Computed values

(010) monoclinic Ga4AlAs4Sb surface (space group Cm, No. 8), d_slab = 6.1 Å by DFT (PBEsol) → electron affinity 4.9 eV
tsumoite (BiTe), neutral tellurium vacancy (V_Te) (site 2 of 3), 36-atom host supercell, Bi-rich regime by PBE+D3(BJ) (remark: doubtful) → defect formation energy 1.6 eV
trigonal Be2YNbSi2 (space group P-3m1, No. 164) by DFT (PBE) → bulk modulus 125 GPa
(100) tetragonal In3AsSb2 surface (space group I-4m2, No. 119), d_slab = 6.9 Å by DFT (PBE) → mean distance to the nearest neighbour 2.779 Å, distance between the film's outermost nuclei 5.256 Å, shortest distance between two atoms 2.679 Å
rhombohedral LaSc2RuO6 (space group R3, No. 146), zirconium atom occupying a scandium lattice site (Zr_Sc) (site 2 of 2), 25% Zr doping by HSEsol → calculated widest gap near the Fermi level 1.486 eV, calculated gap between filled and empty levels 0.781 eV, net spin moment of the cell 1 μB, largest spin moment on one atom 0.856 μB
LaCo2Ge2 (space group I4/mmm) by DFT-LDA → density of states within about 0.4 eV of the Fermi level 0.891 states/eV per atom
tetragonal CuMnSb (space group I-4m2, No. 119), neutral copper-on-antimony antisite defect (Cu_Sb), calculated in a cell of 24 atoms by HSE06 hybrid DFT → net spin moment of the cell 0.070 μB, largest spin moment on one atom 4.342 μB
4H-SnS2 (space group P6_3mc, No. 186), 2D sheet, 4 monolayers by PBEsol+D3(BJ) (remark: doubtful) → ionization energy 6.6 eV; vs experimental value: SnS2 (P-3m1): ionisation energy = 6.44 eV (single crystal, 300 K, slight surface contamination, possible band bending, XPS)
(100) monoclinic GaAl3 surface (space group P2_1/m, No. 11), d_slab = 13.3 Å by DFT (PBEsol) → density of states within about 0.2 eV of the Fermi level 0.415 states/eV per atom
monoclinic Ta4Nb2N3 (space group C2/m, No. 12), antimony atom occupying a tantalum lattice site (Sb_Ta), 25% Sb doping by DFT (PBEsol) → density of states within about 0.4 eV of the Fermi level 0.354 states/eV per atom
MnNiF4 (space group Cmmm), neutral Ni vacancy, 24-atom cell, from the pure elements by DFT (PBEsol) → defect formation energy 0.1 eV
WO2Br2 (space group Pmma), sheet, 1 layer by rev-vdW-DF2 → ionization energy 6.9 eV
(001) face-centered cubic Ir surface, d_slab = 7.7 Å by r2SCAN meta-GGA → surface energy 3.2 J/m2
Si, film with its surfaces parallel to the (001) planes, approximately 10 Å thick, with Pb on the outermost Si sites by optB88-vdW → work function 4.0 eV
CSi5 (space group P3m1), B substituting for Si (site 2 of 5), 1 in 20 by DFT (PBE) → substitution energy -0.6 eV
monoclinic Ba3P4 (space group Cc, No. 9), neutral barium interstitial (Ba_i), 28-atom host supercell, P-rich regime by DFT (PBE) → defect formation energy 3.8 eV
Sn2Ge2SSe3 (space group R3m), neutral S-on-Sn antisite (next to 3 Se), 32-atom cell, from the pure elements by SevenNet-l3i5 (machine-learned potential) → defect formation energy 1.7 eV
tetragonal BaCaNb2O6 (space group P4mm, No. 99) by DFT (PBE) → volume 14 Å³/atom
(001) orthorhombic CoNiAs2 surface (space group Pnnm, No. 58), d_slab = 5.4 Å by DFT (PBE) → work function 4.9 eV
(010) monoclinic Sb2STe2 surface (space group C2/m, No. 12), d_slab = 8.3 Å by DFT (PBE) → electron affinity 3.9 eV
(010) orthorhombic CoNiAl2 surface (space group Pmc2_1, No. 26), d_slab = 14.8 Å by revPBE → work function 4.0 eV
(001) cubic ReSTe surface (space group F-43m, No. 216), d_slab = 10.0 Å by WC → work function 4.7 eV
tetragonal HfTiO4 (space group I4_1/amd, No. 141) by DFT (PBEsol) → volume 12 Å³/atom
hexagonal MoSeTe (space group P6_3mc, No. 186) by rev-vdW-DF2 → calculated widest gap near the Fermi level 0.648 eV, calculated gap between filled and empty levels 0.648 eV